{"compound": "H-terminated Si(001)-(2×1) with rebonded SB steps", "system": "reaction H* + H* → H2(g) (recombinative desorption) at two neighbouring rebonded atoms at a step's foot (Si-H and Ge-H), surface supercell of 4.73 nm²", "method": "RPBE//r2SCAN+rVV10", "remark": "r2SCAN+rVV10 missed its lab check on barriers", "reaction barrier [eV]": 1.74, "reverse reaction barrier relative to the adsorbed product state [eV]": 0.00, "energetic span of the reaction path, desorption included (largest rise from any state to a later one) [eV]": 1.74}